Simulation summary

compound; system; theory; remark; result
tungsten substituting for indium near the interface of amorphous HfO2 on amorphous In3GaZn2O8; d_int = 1.3 Å (in a-In3GaZn2O8, from interface #1); DFT (r2SCAN); "one site in one model; one charge is only metastable; the glass itself may hold the carrier; includes a wider rearrangement of the stack; the same calculation in HSE06 missed its lab check"; "Et − Ev (+3/+2), a-In3GaZn2O8 2.17 eV; Et − Ev (+3/+1), a-In3GaZn2O8 1.52 eV"
oxygen-vacancy–nitrogen complex near the interface of an amorphous Al2O3 film on amorphous In3GaZn2O8; d_int = 0.4 Å (in a-Al2O3, from interface #2); HISS; "one site in one model; a metastable level in HSE06; includes a wider rearrangement of the stack; the same calculation in HSE06 missed its lab check"; "Et − Ev (+4/+3), a-In3GaZn2O8 2.22 eV; Et − Ev (+3/+2), a-In3GaZn2O8 1.39 eV; Et − Ev (+2/+1), a-In3GaZn2O8 2.88 eV; Et − Ev (+1/0), a-In3GaZn2O8 2.41 eV"